Computed values

Compound & Symmetry & Method & Result \\
\hline
calcite-type indium(III) borate & - & r2SCAN & αV/3 at 300 K 4.9 ppm/K; mean αL (300–1000 K) 6.2 ppm/K; αL (full QHA, 300 K) 5.0 ppm/K; thermodynamic Gruneisen parameter (300 K) 0.96; thermal pressure coefficient at 300 K 2.4 MPa/K; ΔVZP/V_static 0.72 % of volume \\
MgIn2Se4 & R-3m & HSE06 + spin-orbit coupling & thermoelectric power of the undoped crystal parallel to the a axis at 900 K -533 μV/K; undoped thermopower at 900 K with ∇T along c -690 μV/K \\